DFT results

ion-pair production in the gas phase (e + GaH3(CO) → GaH2(CO)⁺ + H⁻ + e) | CCSD(T)//ωB97X-D3(BJ) (remark: not checked against measurements) | 0 K thermochemical threshold energy: 9.26 eV
gas-phase electron-impact dissociative ionization PdO(OH) + e⁻ → O⁺ + Pd(OH) + 2e⁻ | r2SCAN-D4//ωB97X-D3(BJ) (remark: not checked against measurements) | 0 K thermochemical threshold energy: 17.18 eV
formation of the SeO2Cl⁺/Cl⁻ ion pair (cation rearranged) in electron collisions with free SeO2Cl2 molecules | ωB97M-V//ωB97X-D3(BJ) (remark: not checked against measurements) | 0 K thermochemical threshold energy: 7.98 eV
the gas-phase dissociative ionization e⁻ + SiCl2(NHtBu) → SiCl2⁺ + NHtBu + 2 e⁻ | ωB97M-V//ωB97X-D3(BJ) (remark: not checked against measurements) | 0 K thermochemical threshold energy: 12.04 eV
ion-pair production in the gas phase (e + OsBr4 → OsBr3⁺ + Br⁻ + e) | ωB97M-V//ωB97X-D3(BJ) (remark: not checked against measurements; a ground state's spin is unsure) | 0 K thermochemical threshold energy: 7.74 eV
the gas-phase dissociative electron attachment e⁻ + Si(OH)(OtBu)2 → Si(OH)(OtBu) + OtBu⁻ | B2GP-PLYP-D3(BJ)//ωB97X-D3(BJ) (remark: not checked against measurements) | 0 K thermochemical threshold energy: 1.18 eV
the gas-phase ion-pair formation e⁻ + InCpMe → InMe⁺ + Cp⁻ + e⁻ | PBE0-D3(BJ)//ωB97X-D3(BJ) (remark: not checked against measurements) | 0 K thermochemical threshold energy: 6.76 eV
the gas-phase dissociative ionization e⁻ + Ta(NtBu)H3 → Ta(NtBu)H2⁺ + H + 2 e⁻ | ωB97M-V//ωB97X-D3(BJ) (remark: not checked against measurements) | 0 K thermochemical threshold energy: 10.41 eV
the gas-phase dissociative ionization e⁻ + AsHF → AsH⁺ + F + 2 e⁻ | PBE0-D3(BJ)//ωB97X-D3(BJ) (remark: not checked against measurements) | 0 K thermochemical threshold energy: 13.77 eV
the gas-phase dissociative ionization e⁻ + Sn(OMe)2 → Sn(OMe)⁺ + OCH3 + 2 e⁻ | CCSD(T)//ωB97X-D3(BJ) (remark: not checked against measurements) | 0 K thermochemical threshold energy: 10.03 eV
gas-phase EI fragmentation HfCl3(OCH2CF3) + e⁻ → [HfCl2(OCH2CF3)]⁺ (rearrangement ion) + Cl + 2e⁻ | r2SCAN-D4//ωB97X-D3(BJ) (remark: not checked against measurements) | 0 K thermochemical threshold energy: 11.90 eV
the gas-phase dissociative electron attachment e⁻ + AlH(NH3) → Al(NH3) + H⁻ | B2GP-PLYP-D3(BJ)//ωB97X-D3(BJ) (remark: not checked against measurements; a structure keeps a stray imaginary mode) | 0 K thermochemical threshold energy: 2.48 eV
the gas-phase dissociative ionization e⁻ + InMe(AsH3) → In(AsH3)⁺ + CH3 + 2 e⁻ | B2GP-PLYP-D3(BJ)//ωB97X-D3(BJ) (remark: not checked against measurements) | 0 K thermochemical threshold energy: 7.40 eV
the gas-phase dissociative ionization e⁻ + Rh(C4H6) → Rh⁺ + 1,3-C4H6 + 2 e⁻, ligand: butadiene | B2GP-PLYP-D3(BJ)//ωB97X-D3(BJ) (remark: not checked against measurements; an atom's spin-orbit lowering may be too small) | 0 K thermochemical threshold energy: 9.57 eV
the gas-phase ion-pair formation e⁻ + WO2(NMe2) → WO2⁻ + NMe2⁺ + e⁻ | B2GP-PLYP-D3(BJ)//ωB97X-D3(BJ) (remark: not checked against measurements; spin-contaminated; a ground state's spin is unsure; the ion is taken intact, though it has a lower isomer) | 0 K thermochemical threshold energy: 11.29 eV
gas-phase dissociative ionization e⁻ + NEt2 → CH3CHNCH2CH3 + H⁺ + 2 e⁻, parent molecule: diethylaminyl radical | CCSD(T)//ωB97X-D3(BJ) (remark: not checked against measurements) | 0 K thermochemical threshold energy: 14.82 eV
the gas-phase dissociative ionization e⁻ + GaH2Et → GaH2 + C2H5⁺ + 2 e⁻ | r2SCAN-D4//ωB97X-D3(BJ) (remark: not checked against measurements) | 0 K thermochemical threshold energy: 11.03 eV
dissociative electron attachment to gas-phase HfCl3Br yielding Br⁻ and HfCl3 | CCSD(T)//ωB97X-D3(BJ) (remark: not checked against measurements) | 0 K thermochemical threshold energy: 1.24 eV
O2CH⁻ formation from gaseous Rh(O2CH)2 by electron-induced ion-pair dissociation, leaving Rh(O2CH)⁺ | r2SCAN-D4//ωB97X-D3(BJ) (remark: not checked against measurements) | 0 K thermochemical threshold energy: 8.98 eV
gas-phase dissociative electron attachment e⁻ + SnMe2(NH2) → SnMe2 + NH2⁻ | PBE0-D3(BJ)//ωB97X-D3(BJ) (remark: not checked against measurements) | 0 K thermochemical threshold energy: 1.58 eV
gas-phase electron-impact dissociative ionization H2CS + e⁻ → H⁺ + HCS + 2e⁻ | CCSD(T)//ωB97X-D3(BJ) (remark: not checked against measurements) | 0 K thermochemical threshold energy: 17.50 eV
gas-phase dissociative ionization e⁻ + SnMe3(Me-amd) → SnMe3 + Me-amd⁺ (rearranged) + 2 e⁻, Me-amd: N,N'-dimethylacetamidinato | B2GP-PLYP-D3(BJ)//ωB97X-D3(BJ) (remark: not checked against measurements) | 0 K thermochemical threshold energy: 11.38 eV
WHF4⁺ formation from gas-phase WHF5 (e⁻ + WHF5 → WHF4⁺ + F + 2e⁻) | ωB97M-V//ωB97X-D3(BJ) (remark: not checked against measurements) | 0 K thermochemical threshold energy: 13.27 eV
gas-phase DEA reaction TaOCl3 + e⁻ → TaOCl2⁻ + Cl | B2GP-PLYP-D3(BJ)//ωB97X-D3(BJ) (remark: not checked against measurements) | 0 K thermochemical threshold energy: 3.03 eV